H migration in charge state +1 along the Si⁰–Si²⁺–O path at the Si(111)/SiO2 interface (model A, entry 8, Si–Si bond length 2.41 Å, Si–O–Si bond angle 130°) / HSE06 hybrid DFT / migration barrier height ΔEm 1.99 eV
sulfur jump along Si(IV)-N-Si(IV) in -2.1%-strained amorphous SiO2 (model B, across bridge 1, a 114° Si-O-Si bridge with O replaced by N) / HSE06 (VASP, on relaxed structures, cutoff ev: 600, fock grid: Normal, force limit: 0.02) / migration barrier height ΔEm 0.66 eV
oxygen hop across the O-Si⁴⁺-O unit at site 125 (Si-O-Si bridges of 150° and 145°) in model B of amorphous SiO2 at an applied strain of +3.0% / HSE06 hybrid DFT / migration barrier height ΔEm 2.61 eV
Ge hopping along O-Si⁴⁺-O at a Si(110)/SiO2 interface, model D (around 28: Si-O-Si 158° and 135°) / HSE06 (VASP, on a learned potential's structure, mesh: 2, spin orbit: False) / migration barrier height ΔEm 0.17 eV
F migration in the -1 charge state along the Si⁰-Si²⁺-O path at the Si(001)/SiO2 interface (model B, entry 22, Si-Si bond length 2.35 Å, Si-O-Si bond angle 142°) / HSE06 hybrid DFT / migration barrier height ΔEm 1.46 eV
Se migration along Si⁴⁺-O-Si⁴⁺ in amorphous SiO2 (model B, across site 16, Si-O-Si angle 130°) under -2.1% strain / HSE06 (VASP, on relaxed structures, arrangements: 3, test path: True) / migration barrier height ΔEm 0.99 eV
S hopping along Si⁴⁺-O-Si⁴⁺ in amorphous SiO2, model B (across 26: Si-O-Si 136°) / HSE06 (CP2K, on relaxed structures) / migration barrier height ΔEm 0.34 eV
Si migration along Al–Si³⁺–O (Al substituting for Si⁰) at the Si(110)/SiO2 interface (model E, entry 54, Si–Si distance 2.30 Å, Si–O–Si angle 146°) / HSE06 (VASP, on a learned potential's structure, mesh: 2) / migration barrier height ΔEm 3.58 eV